Simulation summary

compound; symmetry; theory; width of hyperbolic range [eV]; mean interband ε2 from 800 to 2500 nm
La6PtAg5; #65; r²SCAN; 0.00; 26
Y3Ir; #62; r²SCAN; 0.00; 34
YSi3; Cmcm; r²SCAN; 0.00; 32
HfNbS4; #10; r2SCAN+rVV10; 0.59; 1.8
magnesium silicide (Mg2Si); #129; r²SCAN; 0.12; 2.4
La3Mg3Ir2Pt; #189; r²SCAN; 0.00; 48
Ti4CoPd3; #123; r²SCAN; 0.00; 48
Sc2PdCuIn4; #38; r²SCAN; 0.00; 33
ScMgIn6; P4/mmm; r²SCAN; 0.00; 68
ScAg6Al6; #71; r²SCAN; 0.00; 55
Ca2Au6Ge; #164; r²SCAN; 0.00; 43
LiAcPt2Sn2; P-3m1; r²SCAN; 0.00; 22
La4BiAs2Se; #10; r2SCAN+rVV10; 0.00; 1.6
Ca3Ag11; #71; r²SCAN; 0.00; 40
BaRh2Ga9; #191; r²SCAN; 0.00; 25
Zr4AgIn; #65; r²SCAN; 0.00; 40
Sc4Pt3; #148; r²SCAN; 0.00; 46
Ba2Pt4CuGa3; #115; r²SCAN; 0.00; 34
Sc5Zn2Sn; #140; r²SCAN; 0.00; 42
Ta3Al5; Cmmm; r²SCAN; 0.00; 46
SrIrGa2; #59; r²SCAN; 0.00; 33
Sc5RhCu4; #123; r²SCAN; 0.00; 22
Rb3Ag2CaBr9; #164; r2SCAN+rVV10; 0.00; 7.6
Ga2Sn2Bi; P4/mbm; r2SCAN+rVV10; 0.00; 124